Calculations on a Zr<sub>4</sub>CSb<sub>2</sub>As(11-20) slab (space group P-3m1) (d<sub>slab</sub> = 3.6 Å) with HSE06 (remark: doubtful: it includes the strain energy of another functional's geometry) yield a surface energy of 1.07 J/m2.
With r2SCAN, we obtain for a MnZr<sub>4</sub>(101) slab (space group I4/m) (d<sub>slab</sub> = 8.9 Å) a work function of 3.09 eV.
Calculations on a neutral Ni vacancy (V<sub>Ni</sub>) in Ni<sub>2</sub>PdS<sub>4</sub> (space group I4<sub>1</sub>/amd) (28-site supercell, all Δμ = 0 relative to the elemental phases) with LDA (remark: doubtful: it includes the strain energy of another functional's geometry) yield a defect formation energy of 2.89 eV.
Calculations on Sc<sub>4</sub>CSn<sub>2</sub> (space group I4/mmm) with PET-MAD-S 1.6 (machine-learned potential) yield an elastic constant C44 of 16.49 GPa, a Poisson's ratio (Hill average) of 0.296, a longitudinal speed of sound in a polycrystal of 5.146 km/s, a transverse speed of sound in a polycrystal of 2.772 km/s and an elastic Debye temperature of 332.4 K.